| Compound | Case | Functional | Remark | Result |
|---|---|---|---|---|
| crystalline silicon (Fd-3m) doped to 1.5×10²¹ cm⁻³ with substitutional aluminum (3.12 atomic percent) | periodic charge-neutral doping, pristine r2SCAN lattice constants, SOC not included | TASK on r²SCAN geometries | not checked against measurements | doped-to-undoped band velocity ratio at the Fermi surface, corrected for supercell band folding 0.98; unfolded spectral weight at the Fermi level 79 %; contribution of aluminum orbitals to the band on the Fermi surface (FS) 6.3 %; replaced-atom character of the undoped band at the Fermi surface 3.1 % |
| Ge (Fd-3m) with Bi on 1.85% of the Ge sites (8.1×10²⁰ cm⁻³) | periodic array of neutral dopants, at the undoped r2SCAN lattice, no spin-orbit coupling, conduction band edge taken at L | TASK on r²SCAN geometries | not checked against measurements | doped-to-undoped band velocity ratio at the Fermi surface, corrected for supercell band folding 0.97; unfolded spectral weight at the Fermi level 85 %; contribution of bismuth orbitals to the band on the Fermi surface (FS) 7.3 %; replaced-atom character of the undoped band at the Fermi surface 1.9 % |
| SnO2 (P42/mnm) with Pb on 6.25% of the Sn sites (1.7×10²¹ cm⁻³) | periodic array of neutral dopants, at the undoped r2SCAN lattice, no spin-orbit coupling | r2SCAN | not checked against measurements | doped-to-undoped conduction band velocity ratio at the filling level for one electron per dopant, corrected for supercell band folding 0.95; unfolded conduction-band spectral weight at the Fermi level expected for one electron per dopant 73 %; projection of the conduction band onto Pb atoms at the Fermi energy for one electron per dopant atom 21 %; projected weight of the undoped conduction band on the atom to be replaced, at the level one electron per dopant would reach 3.2 % |
| Sn-doped 3C-SiC (F-43m) with 3.7% of the Si sites substituted (1.8×10²¹ cm⁻³) | periodic charge-neutral doping, pristine r2SCAN lattice constants, SOC not included | r2SCAN | not checked against measurements | doped-to-undoped conduction band velocity ratio at the filling level for one electron per dopant, corrected for supercell band folding 0.99; unfolded conduction-band spectral weight at the Fermi level expected for one electron per dopant 98 %; projection of the conduction band onto Sn atoms at the Fermi energy for one electron per dopant atom 4.0 %; projected weight of the undoped conduction band on the atom to be replaced, at the level one electron per dopant would reach 2.6 % |
| F-43m SiGe host with aluminum incorporated at 1.56% of the germanium lattice positions (3.7×10²⁰ cm⁻³) | neutral dopants arranged periodically in an ordered alloy, fixed undoped r2SCAN cell, without spin-orbit interaction | r2SCAN | not checked against measurements | doped-to-undoped band velocity ratio at the Fermi surface, corrected for supercell band folding 0.98; unfolded spectral weight at the Fermi level 94 %; contribution of aluminum orbitals to the band on the Fermi surface (FS) 1.7 %; replaced-atom character of the undoped band at the Fermi surface 0.9 % |
| W-doped InGaZnO4 (R3m, 11.1% of Zn sites substituted, 1.4×10²¹ cm⁻³) | gallium and zinc occupying different crystal layers, neutral dopant superlattice, r2SCAN cell parameters of the undoped host, site symmetry m (Cs), SOC excluded | r2SCAN | not checked against measurements | doped-to-undoped band velocity ratio at the Fermi surface, corrected for supercell band folding 1; unfolded spectral weight at the Fermi level 96 %; contribution of tungsten orbitals to the band on the Fermi surface (FS) 1.5 %; replaced-atom character of the undoped band at the Fermi surface 1.1 % |
| SnO2 (P42/mnm) with W on 6.25% of the Sn sites (1.7×10²¹ cm⁻³) | periodic array of neutral dopants, at the undoped r2SCAN lattice, no spin-orbit coupling | TASK on r²SCAN geometries | not checked against measurements; dopant states pin the Fermi level, so the carrier count is an estimate | band velocity relative to the undoped band's (corrected for the array's band folding, conduction band, at the level that 0.5 electrons per dopant would reach) 0.97; spectral weight kept by the unfolded band (conduction band, at the level that 0.5 electrons per dopant would reach) 94 %; share of the band on W (conduction band, at the level that 0.5 electrons per dopant would reach) 1.3 %; share of the band on the replaced atom before doping (conduction band, at the level that 0.5 electrons per dopant would reach) 3.5 % |
| InAs (F-43m) with S on 6.25% of the As sites (1.1×10²¹ cm⁻³) | periodic array of neutral dopants, at the undoped r2SCAN+rVV10 lattice, no spin-orbit coupling | LAK on r²SCAN geometries | not checked against measurements | doped-to-undoped band velocity ratio at the Fermi surface, corrected for supercell band folding 0.99; unfolded spectral weight at the Fermi level 87 %; contribution of sulfur orbitals to the band on the Fermi surface (FS) 5.0 %; replaced-atom character of the undoped band at the Fermi surface 2.9 % |
| ZnO:Si (P63mc, [Si] = 2.6×10²¹ cm⁻³, 6.25% of Zn sites) | periodic charge-neutral doping, pristine r2SCAN lattice constants, SOC not included | LAK on r²SCAN geometries | not checked against measurements | doped-to-undoped band velocity ratio at the Fermi surface, corrected for supercell band folding 0.96; unfolded spectral weight at the Fermi level 74 %; contribution of silicon orbitals to the band on the Fermi surface (FS) 2.0 %; replaced-atom character of the undoped band at the Fermi surface 2.6 % |
| SiGe (F-43m) with Sn on 3.7% of the Ge sites (8.7×10²⁰ cm⁻³) | ordered alloy, periodic array of neutral dopants, at the undoped r2SCAN lattice, no spin-orbit coupling | TASK on r²SCAN geometries | not checked against measurements | doped-to-undoped conduction band velocity ratio at the filling level for one electron per dopant, corrected for supercell band folding 1; unfolded conduction-band spectral weight at the Fermi level expected for one electron per dopant 99 %; projection of the conduction band onto Sn atoms at the Fermi energy for one electron per dopant atom 1.9 %; projected weight of the undoped conduction band on the atom to be replaced, at the level one electron per dopant would reach 2.0 % |
| ZnO (P63mc) with Ge on 2.08% of the Zn sites (8.8×10²⁰ cm⁻³) | periodic array of neutral dopants, at the undoped r2SCAN lattice, no spin-orbit coupling | r2SCAN | not checked against measurements | doped-to-undoped band velocity ratio at the Fermi surface, corrected for supercell band folding 0.99; unfolded spectral weight at the Fermi level 93 %; contribution of germanium orbitals to the band on the Fermi surface (FS) 2.6 %; replaced-atom character of the undoped band at the Fermi surface 0.9 % |
| W-doped InGaZnO4 (R3m, 11.1% of In sites substituted, 1.4×10²¹ cm⁻³) | gallium and zinc occupying different crystal layers, neutral dopant superlattice, r2SCAN cell parameters of the undoped host, site symmetry m (Cs), SOC excluded | LAK on r²SCAN geometries | not checked against measurements; the mass is rough, as the band is strongly mixed; dopant states pin the Fermi level, so the carrier count is an estimate | band velocity relative to the undoped band's (corrected for the array's band folding, conduction band, at the level that 0.5 electrons per dopant would reach) 0.89 |
| SnO2 (P42/mnm) doped on the Sn site at an atomic ratio As/(As+Sn) of 4.17% (1.1×10²¹ cm⁻³) | periodic charge-neutral doping, pristine r2SCAN lattice constants, SOC not included | r2SCAN | not checked against measurements; the mass is rough, as the band is strongly mixed | doped-to-undoped band velocity ratio at the Fermi surface, corrected for supercell band folding 0.94 |
| GaN:Te (P63mc, [Te] = 1.2×10²¹ cm⁻³, 2.78% of N sites) | periodic charge-neutral doping, pristine r2SCAN lattice constants, SOC not included | LAK on r²SCAN geometries | not checked against measurements | doped-to-undoped band velocity ratio at the Fermi surface, corrected for supercell band folding 0.97; unfolded spectral weight at the Fermi level 85 %; contribution of tellurium orbitals to the band on the Fermi surface (FS) 0.6 %; replaced-atom character of the undoped band at the Fermi surface 1.7 % |
| F-43m SiGe host with aluminum incorporated at 3.12% of the silicon lattice positions (7.3×10²⁰ cm⁻³) | neutral dopants arranged periodically in an ordered alloy, fixed undoped r2SCAN cell, without spin-orbit interaction | HSE06 on r²SCAN geometries | not checked against measurements | doped-to-undoped band velocity ratio at the Fermi surface, corrected for supercell band folding 0.99; unfolded spectral weight at the Fermi level 92 %; contribution of aluminum orbitals to the band on the Fermi surface (FS) 2.5 %; replaced-atom character of the undoped band at the Fermi surface 1.3 % |
| F-43m InP host with selenium incorporated at 3.7% of the phosphorus lattice positions (7.3×10²⁰ cm⁻³) | periodic dopant array, charge state q = 0, cell fixed to the undoped r2SCAN+rVV10 lattice, no SOC | TASK on r²SCAN geometries | not checked against measurements | doped-to-undoped band velocity ratio at the Fermi surface, corrected for supercell band folding 0.98; unfolded spectral weight at the Fermi level 95 %; contribution of selenium orbitals to the band on the Fermi surface (FS) 4.0 %; replaced-atom character of the undoped band at the Fermi surface 1.6 % |
| SnO2 (P42/mnm) doped on the Sn site at an atomic ratio Zr/(Zr+Sn) of 4.17% (1.1×10²¹ cm⁻³) | periodic charge-neutral doping, pristine r2SCAN lattice constants, SOC not included | r2SCAN | not checked against measurements | doped-to-undoped conduction band velocity ratio at the filling level for one electron per dopant, corrected for supercell band folding 0.96; unfolded conduction-band spectral weight at the Fermi level expected for one electron per dopant 95 %; projection of the conduction band onto Zr atoms at the Fermi energy for one electron per dopant atom 0.4 %; projected weight of the undoped conduction band on the atom to be replaced, at the level one electron per dopant would reach 2.2 % |
| F-43m SiGe host with aluminum incorporated at 0.926% of the germanium lattice positions (2.2×10²⁰ cm⁻³) | neutral dopants arranged periodically in an ordered alloy, fixed undoped r2SCAN cell, without spin-orbit interaction | LAK on r²SCAN geometries | not checked against measurements | doped-to-undoped band velocity ratio at the Fermi surface, corrected for supercell band folding 0.98; unfolded spectral weight at the Fermi level 94 %; contribution of aluminum orbitals to the band on the Fermi surface (FS) 1.2 %; replaced-atom character of the undoped band at the Fermi surface 0.5 % |
| Sb-doped Ge (Fd-3m, 8.1×10²⁰ cm⁻³, 1.85 at.% substitutional Sb) | non-SOC calculation, ordered array of neutral impurities, host at its undoped r2SCAN lattice constants, conduction band edge defined at L | HSE06 on r²SCAN geometries | not checked against measurements | doped-to-undoped band velocity ratio at the Fermi surface, corrected for supercell band folding 1; unfolded spectral weight at the Fermi level 97 %; contribution of antimony orbitals to the band on the Fermi surface (FS) 4.5 %; replaced-atom character of the undoped band at the Fermi surface 1.9 % |
| In-doped Si (Fd-3m, 7.7×10²⁰ cm⁻³, 1.56 at.% substitutional In) | periodic charge-neutral doping, pristine r2SCAN lattice constants, SOC not included | r2SCAN | not checked against measurements | doped-to-undoped band velocity ratio at the Fermi surface, corrected for supercell band folding 0.96; unfolded spectral weight at the Fermi level 71 %; contribution of indium orbitals to the band on the Fermi surface (FS) 11 %; replaced-atom character of the undoped band at the Fermi surface 1.6 % |
| F-43m InP host with beryllium incorporated at 3.7% of the indium lattice positions (7.3×10²⁰ cm⁻³) | periodic dopant array, charge state q = 0, cell fixed to the undoped r2SCAN+rVV10 lattice, no SOC | r2SCAN | not checked against measurements | doped-to-undoped band velocity ratio at the Fermi surface, corrected for supercell band folding 0.97; unfolded spectral weight at the Fermi level 98 %; contribution of beryllium orbitals to the band on the Fermi surface (FS) 0.5 %; replaced-atom character of the undoped band at the Fermi surface 1.0 % |
| 4H-SiC (P63mc) with As on 2.08% of the Si sites (1.0×10²¹ cm⁻³) | periodic array of neutral dopants, site beside 4 C (quasi-cubic), at the undoped r2SCAN lattice, site symmetry 3m, no spin-orbit coupling | r2SCAN | not checked against measurements; another form is close in energy, and other methods may prefer it | doped-to-undoped band velocity ratio at the Fermi surface, corrected for supercell band folding 0.95; unfolded spectral weight at the Fermi level 96 %; contribution of arsenic orbitals to the band on the Fermi surface (FS) 6.7 %; replaced-atom character of the undoped band at the Fermi surface 1.2 % |
| R3m-structured InGaZnO4 with 7.7×10²⁰ Al atoms per cubic centimeter in place of 6.25% of its Zn atoms | crystalline, Ga and Zn in distinct layers, ordered neutral dopants, lattice constants fixed at pristine r2SCAN values, SOC neglected | TASK on r²SCAN geometries | not checked against measurements | doped-to-undoped band velocity ratio at the Fermi surface, corrected for supercell band folding 1; unfolded spectral weight at the Fermi level 99 %; contribution of aluminum orbitals to the band on the Fermi surface (FS) 0.2 %; replaced-atom character of the undoped band at the Fermi surface 0.5 % |
| heavily Si-doped ZnO (P6₃mc) at a doping level of 5.9×10²⁰ cm⁻³ (1.39% of Zn replaced) | periodic charge-neutral doping, pristine r2SCAN lattice constants, SOC not included | LAK on r²SCAN geometries | not checked against measurements | doped-to-undoped band velocity ratio at the Fermi surface, corrected for supercell band folding 1; unfolded spectral weight at the Fermi level 97 %; contribution of silicon orbitals to the band on the Fermi surface (FS) 0.3 %; replaced-atom character of the undoped band at the Fermi surface 0.6 % |